{"formula": "alpha-Zr", "sg": "P63/mmc", "case": "r2SCAN structure", "xc": "r²SCAN with spin–orbit coupling", "mean Fermi velocity v_F [×10⁵ m/s]": 4.80}
{"formula": "Mo5As4", "sg": "I4/m", "case": "r2SCAN structure", "xc": "GGA-PBEsol", "mean Fermi velocity v_F [×10⁵ m/s]": 3.96}
{"formula": "B2 AlIr", "sg": "Pm-3m", "case": "at the r2SCAN equilibrium geometry", "xc": "r²SCAN with spin–orbit coupling", "mean Fermi velocity v_F [×10⁵ m/s]": 8.18}
{"formula": "CaAuAl", "sg": "Pnma", "case": "r2SCAN structure, axes b < a < c", "xc": "r²SCAN with spin–orbit coupling", "mean Fermi velocity v_F [×10⁵ m/s]": 5.85}